Computed values

* single O adatom on the Ir(100) surface: r²SCAN+rVV10 distance to the closest Ir atom at the transition state for the easiest surface hop 1.98 Å, height above the topmost atom of the clean surface at the saddle point of the lowest-barrier hop 1.17 Å, q_Bader(TS), lowest-barrier hop -0.83 e, size of the adatom's Hirshfeld spin moment at the activated state of the easiest hop 0.00 μB
* amorphous In-Ga-Zn oxide (In:Ga:Zn = 1:3:6), O atom (neighbours Zn at 1.92 Å (which has 3 O), Zn at 1.96 Å (4 O), Zn at 2.03 Å (3 O), In at 2.35 Å (5 O); 2.66 Å from the defect) at an O vacancy (charge 0; the missing O was bonded to 1 Ga and 3 Zn; nearest metals Zn at 1.4 Å, Ga at 1.6 Å, Zn at 2.4 Å, Zn at 2.6 Å and Zn at 3.3 Å), 1 eV broadening, energy scale calibrated to ZnO's measured peak: LAK with a full core hole on r²SCAN geometries (remark: not checked against measurements; a learned potential made the glass; includes a lasting rearrangement of the glass) O K-edge absorption cross section at the 1st of 3 peaks 0.98 Mb, O K-edge absorption cross section at the 2nd of 3 peaks 0.76 Mb, photoabsorption cross-section σ at the 3rd of 3 O K-edge peaks 0.47 Mb
* ethanethiol/Nb(110) adsorption system with a bare substrate surface, coverage 0.81 per nm², intact: vdW-DF2 (remark: at best metastable, as a reacted form is lower in r2SCAN+rVV10) shortest S-Nb bond length between adsorbate and surface 2.62 Å
* wurtzite GaN (space group P63mc), point defect Ni_Ga, charge -1, 2 unpaired electrons, no free-carrier scattering, 1e20 defects/cm³: HSE06 (partly with r²SCAN force constants) + T-matrix and Boltzmann transport (remark: the same calculation in r2SCAN missed its lab check on dopants that give free carriers; the defect's scattering is probably a little low; leaves out scattering by the defect's spin or reorientation; from a small supercell, whose images affect the defect strongly) average inverse relaxation time for phonon-defect scattering at 1 THz 0.23 ns⁻¹, average inverse relaxation time for phonon-defect scattering at 1.5 THz 1.3 ns⁻¹, average inverse relaxation time for phonon-defect scattering at 2 THz 5.2 ns⁻¹, average inverse relaxation time for phonon-defect scattering at 3 THz 45 ns⁻¹, average inverse relaxation time for phonon-defect scattering at 4 THz 54 ns⁻¹, average inverse relaxation time for phonon-defect scattering at 6 THz 27 ns⁻¹